HSE06 run on MoNiAs(101̄0) slab (P6̄2m, #189), 20.6-Å-thick slab finished: calculated bandgap energy = 0.00 eV
HSE12 run on Ra₂MgF₆ (I4/mmm, #139) finished: calculated bandgap energy = 9.13 eV
GW (G₀W₀@r2SCAN) run on Cs₄MgAsP (R3m, #160) finished: calculated bandgap energy = 1.38 eV
sX-LDA run on RbGeSbBr₆ (P312, #149) finished: calculated bandgap energy = 3.03 eV